## NiAs-type MnSb
r2SCAN with spin-orbit coupling in second variation results
orbital contribution μL to the moment of the most magnetic atom in r²SCAN: 0.032 μB

## tetragonal Fe3B in I-4
r2SCAN with spin-orbit coupling in second variation results
orbital contribution μL to the moment of the most magnetic atom in r²SCAN: 0.047 μB

## Ni2Fe3 in P4/mmm
r2SCAN with spin-orbit coupling in second variation results
orbital contribution μL to the moment of the most magnetic atom in r²SCAN: 0.041 μB

## Ni12Fe3Nb in P4/mmm
r2SCAN with spin-orbit coupling in second variation results
orbital contribution μL to the moment of the most magnetic atom in r²SCAN: 0.046 μB

## Fe2Ni5Al in I4/mmm
r2SCAN with spin-orbit coupling in second variation results
orbital contribution μL to the moment of the most magnetic atom in r²SCAN: 0.039 μB

## tetragonal Fe2B
r2SCAN with spin-orbit coupling in second variation results
orbital contribution μL to the moment of the most magnetic atom in r²SCAN: 0.056 μB

## Al2Fe3Ge in P63/mmc
r2SCAN with spin-orbit coupling in second variation results
orbital contribution μL to the moment of the most magnetic atom in r²SCAN: 0.047 μB

## LuFe4B in P6/mmm
r2SCAN with spin-orbit coupling in second variation results
orbital contribution μL to the moment of the most magnetic atom in r²SCAN: 0.039 μB

## CoMn3 in Cmcm
r2SCAN with spin-orbit coupling in second variation results
orbital contribution μL to the moment of the most magnetic atom in r²SCAN: 0.005 μB

## MnAl5 in R-3c
r2SCAN with spin-orbit coupling in second variation results
orbital contribution μL to the moment of the most magnetic atom in r²SCAN: 0.010 μB

## Fe3MnZr2 in R-3m
r2SCAN with spin-orbit coupling in second variation results
orbital contribution μL to the moment of the most magnetic atom in r²SCAN: -0.006 μB

## VTi3Se6 in R-3
r2SCAN with spin-orbit coupling in second variation results
orbital contribution μL to the moment of the most magnetic atom in r²SCAN: -0.013 μB

## Fe2Mn3Ge3 in P63/mcm
r2SCAN with spin-orbit coupling in second variation results
orbital contribution μL to the moment of the most magnetic atom in r²SCAN: 0.014 μB